crystal & space group & case & theory & volume per atom [Å^3/atom] \\
\hline
cubic LaInF$_{6}$ & Fm-3m, cubic & +2% (001) biaxial strain & vdW-DF3-opt1 & 22.0 \\